At the SCAN+rVV10 level, CO$_{2}$ (carbon dioxide) in P4$_{2}$/mnm (initial structure: P41212) shows a formation energy of -1.36 eV/atom. According to MACE-MPA-0 (machine-learned potential), Zn$_{2}$CdCuO$_{4}$ in P3m1 has a formation energy of -1.15 eV/atom. According to BEEF-vdW, AlCo$_{4}$Mn$_{3}$ in Cmmm (42% unlike-species pairs, Cmmm ordering) (remark: doubtful: it includes the strain energy of another functional's geometry) has a formation energy of -0.20 eV/atom. At the SevenNet-0+D3(BJ) (machine-learned potential) level, Ca3PClBr2 in P4/mmm shows a formation energy of -2.03 eV/atom. According to rVV10, Cu2ZrTe3 in P21/m has a formation energy of -0.44 eV/atom. According to SCAN+rVV10, Zr$_{4}$HfC$_{4}$P in I4/mmm (remark: doubtful: it includes the strain energy of another functional's geometry) has a formation energy of -1.03 eV/atom. According to DFT-LDA, Pd$_{2}$Ni$_{2}$GeTi in P4mm (remark: doubtful: it includes the strain energy of another functional's geometry) has a formation energy of -0.39 eV/atom. At the vdW-DF2 level, In$_{3}$BN$_{2}$P$_{2}$ in P3m1 shows a formation energy of 0.13 eV/atom. At the HSE06 hybrid DFT level, InKSe$_{2}$ in R$\bar{3}$m shows a formation energy of -0.97 eV/atom. At the GGA-PBEsol level, Mn$_{5}$B$_{2}$Si in I4/mcm shows a formation energy of -0.45 eV/atom. According to r²SCAN+rVV10, Mn6Cu2In in Immm (remark: not the ground state; doubtful: it includes the strain energy of another functional's geometry) has a formation energy of 0.49 eV/atom. According to DFT-LDA, Al$_{5}$Co$_{4}$Ta in P4/mmm (remark: doubtful: it includes the strain energy of another functional's geometry) has a formation energy of -0.59 eV/atom.